First-principles data

A (101)-oriented surface of Rb2PbTe2 (rubidium lead telluride) (space group Ibam, No. 72) was studied in r2SCAN, where its γ_surf equals 0.14 J m-2. The (10-17) surface of TaFe4Al2 (space group R-3m) was studied in r2SCAN, where its γ_surf equals 2.32 J m-2. A (0001)-oriented surface of K2Y2Se3 (potassium yttrium selenide) (space group R-3m, No. 166) was studied in r2SCAN+rVV10, where its γ_surf equals 0.25 J m-2. Within r2SCAN+rVV10, the (010) surface of LaI2Cl (space group Cmcm) is found to have a γ_surf of 0.09 J m-2. The (010) surface of Ti2VN3 (space group Pnma) was studied in r2SCAN, where its γ_surf equals 1.49 J m-2. Within r2SCAN, Tm3BO6(221) (space group Cmc21, No. 36) is found to have a γ_surf of 1.17 J m-2. Within PBEsol, A15 Mo3Al(110) (space group Pm-3n, No. 223) is found to have a γ_surf of 3.16 J m-2. Within r2SCAN, Nb3Co3CuInSn2(132) (space group Imm2, No. 44) (no spin) (remark: may be polar) is found to have a γ_surf of 2.04 J m-2. KSiF5(201) (space group Cm, No. 8) was studied in r2SCAN+rVV10, where its γ_surf equals 0.17 J m-2. Within r2SCAN, Y11AgNb3ReO28(011) (space group P1, No. 1) is found to have a γ_surf of 0.85 J m-2. A (10-10)-oriented surface of RbY2Te3 (rubidium yttrium telluride) (space group P63/mmc, No. 194) was studied in r2SCAN+rVV10, where its γ_surf equals 0.54 J m-2. LiSbSe2(211) (space group Fd-3m, No. 227) was studied in r2SCAN+rVV10, where its γ_surf equals 0.45 J m-2. Within r2SCAN, a (101)-oriented surface of La2BeAl2O7 (lanthanum beryllium aluminum oxide) (space group P-421m, No. 113) is found to have a γ_surf of 1.25 J m-2. A (310)-oriented surface of Sc4Ge3 (scandium germanide) (space group I-43d, No. 220) was studied in r2SCAN, where its γ_surf equals 1.48 J m-2. Within r2SCAN+rVV10, a (11-2)-oriented surface of Y4In2Se7 (yttrium indium selenide) (space group C2/m, No. 12) (remark: perhaps lowered by a distortion) is found to have a γ_surf of 0.71 J m-2. A (131)-oriented surface of AcSnGe (actinium tin germanide) (space group Cmcm, No. 63) was studied in LDA, where its γ_surf equals 0.73 J m-2.